Computed values

Calculations on Bi2O2BrCl3 [Cm] with r2SCAN yield a formation energy of -1.06 eV per atom.

Calculations on tetragonal Ac3AlN [#127] with r2SCAN yield a formation energy of -0.69 eV per atom.

Calculations on Na3SbS3 [R3m] with r2SCAN yield a formation energy of -1.01 eV per atom.

With r²SCAN+rVV10, we obtain for tetragonal Ba3TiS5 [#140] a formation energy of -2.22 eV per atom.

Calculations on 6R-PbI2 with rev-vdW-DF2 yield a formation energy of -0.63 eV per atom. Experiment gives PbI2 (P-3m1) a formation enthalpy of -41.77 kcal/mol (298 K).

With r2SCAN, we obtain for orthorhombic MgIrP [#26] a formation energy of -0.69 eV per atom.

Calculations on tetragonal LaAlN2 [#129] with r2SCAN yield a formation energy of -1.49 eV per atom.

Calculations on rhombohedral BaSeS3 [#160] with r2SCAN yield a formation energy of -0.96 eV per atom.

With r²SCAN+rVV10, we obtain for CsHgSb [P-6m2] a formation energy of -0.48 eV per atom.

Calculations on tetragonal Y2Sc2Ge2C [#139] with PBEsol yield a formation energy of -0.93 eV per atom.

With r2SCAN, we obtain for tetragonal Ca3N5 [#139] a formation energy of -0.58 eV per atom.

Calculations on CsNaO [P4/nmm] with HSE06 yield a formation energy of -1.02 eV per atom.

Calculations on rhombohedral CdGeP2S6 [#146] with r²SCAN+D4 yield a formation energy of -0.34 eV per atom.

Calculations on Rb3SbTe4 [I-43m] with r²SCAN+rVV10 yield a formation energy of -0.81 eV per atom.

With r²SCAN+D4, we obtain for orthorhombic IClF2 [#62] a formation energy of -1.04 eV per atom.

Calculations on CsGaSi2O6 [C2221] with r2SCAN yield a formation energy of -2.70 eV per atom.